Computed values

the reaction Si2H6* → 2 SiH3* on Co/Si-terminated CoSi(100) precovered with 1.3 iPr-amd per nm², 1.56 nm² cell, iPr-amd: N,N'-diisopropylacetamidinate by optB88-vdW//rev-vdW-DF2 (remark: the same calculation in rev-vdW-DF2 missed its lab check on clean surfaces' barriers; the barrier may be too high, as the path starts above the reactants' lowest state) => E_TS − E(separately adsorbed products) 1.62 eV, TS energy vs. gas-phase reactant -0.93 eV
the reaction NH3* → NH2* + H* on Rh(111) precovered with 11.9 F per nm², 1.01 nm² cell by optB88-vdW//rev-vdW-DF2 (remark: the same calculation in rev-vdW-DF2 missed its lab check on clean surfaces' barriers; the layer rearranges into a higher form than its reference, and a lower one may exist) => E_TS − E(separately adsorbed products) 0.43 eV
the reaction H2O* + O* → 2 OH* on Ru/Si-terminated CsCl-type RuSi(110) precovered with 14.4 Si per nm², 0.97 nm² cell by RPBE//rev-vdW-DF2 (remark: the surface itself rearranges; an adsorbed state may be short-lived) => E_TS − E(separately adsorbed products) 1.18 eV
SiHCl3* → SiCl3* + H* on F-precovered, Si-terminated Mo3Si(110) (14.8 F/nm²), 1.35 nm² surface supercell by optB88-vdW//rev-vdW-DF2 (remark: the same calculation in rev-vdW-DF2 missed its lab check on clean surfaces' barriers; the surface itself rearranges; the layer rearranges into a higher form than its reference, and a lower one may exist; the layer rearranges into a lower form than its reference; the layer has a lower arrangement that the search missed; counts from the reactant's rearranged layer; the top may be too high, as its layer is in a higher form than the reactant's; may include a further rebuilding of the surface; the barrier may be too low, as DFT didn't follow the whole path) => E_TS − E(separately adsorbed products) 1.52 eV
surface reaction AlH(CH3)2(a) → Al(CH3)2(a) + H(a) on the Al termination of θ-CuAl2(001) in the presence of preadsorbed I (6.8 atoms per nm²), 1.46 nm² surface supercell by r²SCAN+rVV10//rev-vdW-DF2 (remark: the same calculation in rev-vdW-DF2 missed its lab check on clean surfaces' barriers; the surface itself rearranges; the layer rearranges into a higher form than its reference, and a lower one may exist) => E_TS − E(separately adsorbed products) 1.44 eV
reaction HCOOH* → HCOO* + H* on Ru(10-15) precovered with 1.2 DMBD per nm², 1.69 nm² cell, dmbd: 2,3-dimethylbutadiene by optB88-vdW//rev-vdW-DF2 (remark: the same calculation in rev-vdW-DF2 missed its lab check on clean surfaces' barriers) => E_TS − E(separately adsorbed products) 1.79 eV